First-principles data

r2SCAN meta-GGA predicts that an In atom (bonded to 6 O; 3.32 Å from the defect) at interstitial H (charge -1; as H on metal; nearest metals Ga at 1.8 Å, In at 1.9 Å, Ga at 2.5 Å, Ga at 2.9 Å and Ga at 3.1 Å) in amorphous In-Ga-O with In:Ga = 2:1 (remark: not checked against measurements; a learned potential made the glass; usually not the lowest form at this charge; without the cell's charged background, about 0.2 eV higher per unit of positive charge; with the core hole its sign may differ) has an initial-state indium 1s core-electron binding energy minus its mean value in the film without defects of 0.69 eV and a change in the atom's initial-state In 1s binding energy on introducing the defect of 0.07 eV.